DFT results

With MACE-MPA-0 (machine-learned potential), we obtain for CdMnS₂ (space group Cm) (biaxially strained by +1% in the (100) plane) an E_strained − E_unstrained of 1.181 meV per atom and a ⟨σ∥⟩ (tension positive) of 0.778 GPa.